Computed values

1. Si substituting for Co at the asymmetric 61.9° grain boundary (1 -5 5)/(-7 -1 1) (Σ17) in fluorite CoSi2, lowest arrangement found, 1.98 antisite atoms per nm²: PBEsol (remark: not checked against measurements; a lower structure may exist) mean E_seg per antisite atom (vs. substitutional site in bulk CoSi2, negative = bound) -0.88 eV
2. As replacing Si at the coincidence-lattice interface between Si-terminated CoSi2(111) and Ta-terminated TaN(0001) in the WC structure, substituting for Si 1.2 Å from the interface plane, one solute atom per 0.86 nm², matched at 7:12 surface cells, rotated by 10.9°, TaN strained by -2.2% and -2.2%: r²SCAN (remark: not checked against measurements; an idealized interface, with no sites tried inside the TaN) solute segregation energy, referenced to a substitutional site in bulk CoSi2 (negative values favour segregation) -0.21 eV
3. As substituting for Si at the coincidence interface of Si-terminated CoSi2(111) with β-Si3N4(0001), substituting on the most open Si site, one solute atom per 0.49 nm², matched at 4:1 surface cells, rotated by 0°, Si3N4 strained by -1.2% and -1.2%: r²SCAN (remark: not checked against measurements; an idealized interface, with no sites tried inside the Si3N4) solute segregation energy, referenced to a substitutional site in bulk CoSi2 (negative values favour segregation) -0.11 eV